DFT results

We ran PBEsol on Al4Si4AsP3 (Cm) and found that its formation energy per atom is -0.31 eV/atom. When ordered K₀.₄Li₀.₆I (#12) ([001]–[010] shear strain: +1.8%) is calculated with r²SCAN+D3(BJ), the E(ε) − E(0) is 0.289 meV atom⁻¹ and the σ_shear is 0.153 GPa. We ran PET-OMat-S (machine-learned potential) on Ta₂TiW₄ (#166) and found that its lowest zone-centre optic mode frequency (negative when imaginary) is 113.3 cm^-1. When SSeZr (#31) (in the TiSSe lattice) is calculated with r²SCAN+rVV10, the mean nearest-neighbour (NN) spacing is 2.544 Å and the mean bond length between the Zr site and its 6 nearest neighbours is 2.572 Å. We ran PBEsol+DMFT on CrGaMn₂ (#225) (remark: doubtful: the result may owe much to the strain of another method's geometry) and found that its largest local d moment surviving at long times in the paramagnet is 4.114 μB and its maximum short-time (τ = 0) d-shell moment is 4.247 μB. When Ni₄SbSc (#216) is calculated with PBEsol, the calculated Eg is 0.00 eV. When B3 beryllium telluride (ε_biax = +1.2% in the (110) plane) is calculated with WC, the calculated direct band gap is 3.433 eV. In experiments on unstrained BeTe (zinc blende, F-43m), the smallest direct gap is 4.1 eV (300 K, optical reflection). When rock-salt TiN (Fm-3m) is calculated with PBEsol, the N(E) within ~0.2 eV of EF is 0.399 states/eV per atom, the Fermi-surface average of vF is 7.349 10⁵ m/s, the unscreened plasma energy averaged over polarisation directions is 7.931 eV and the ρ0λ averaged over transport directions is 5.916 10⁻¹⁶ Ω m². Experimentally, TiN (Fm-3m) has a plasma energy of 7 eV. When F₆FeSc (#148) is calculated with HSE06 (remark: doubtful), the mean atomic volume is 15.4 Å3/atom. We ran r²SCAN-L on ordered TiS₁.₅Te₀.₅ (#156) (remark: doubtful: it includes the strain energy of another functional's geometry) and found that its formation energy per atom is -1.31 eV/atom. We ran MACE-MPA-0 (machine-learned potential) on AlBiGaP (#9) and found that its formation energy per atom is -0.19 eV/atom. When Br₅IInRb₂Sc (#1) is calculated with HSE06, the calculated Eg is 3.20 eV. We ran r²SCAN0 on Ga4SnSb2S (I-42m) (on the lattice of Ga4SnSb2Se) and found that its calculated direct band gap is 1.202 eV. When InSn (#123) is calculated with HSE06, the N(E) within ~0.2 eV of EF is 0.409 states/eV per atom. When O₃PtSr (#74) is calculated with r2SCAN, the length of lattice vector a is 5.504 Å, the lattice parameter b is 7.897 Å, the lattice constant c is 5.760 Å, the calculated density is 8.775 g/cc and the mean nearest-neighbour (NN) spacing is 2.110 Å. When Mn2Nb5 (R-3m) is calculated with r²SCAN+rVV10, the N(E) within ~0.2 eV of EF is 0.754 states/eV per atom.